Calculated properties

Q: What does GGA-PBEsol give for orthorhombic CdZnGeO₄ (Imma, orthorhombic) (remark: without LO-TO splitting)?
A: The highest zone-center phonon is 626 cm-1.

Q: What does r²SCAN give for tetragonal Cu₃SbTe₄ (I-42m, tetragonal) (remark: without LO-TO splitting)?
A: The highest zone-center phonon is 173 cm-1.

Task: estimate the r²SCAN result for orthorhombic Ti₂AgAl₃ (Cmmm, orthorhombic) ((010) plane strained biaxially by +0.75%) (remark: without LO-TO splitting).
Answer: highest zone-center phonon 333 cm-1

Q: What does GGA-PBEsol give for hexagonal Ti₆In₂P (P-62m, hexagonal) (remark: without LO-TO splitting)?
A: The highest zone-center phonon is 457 cm-1.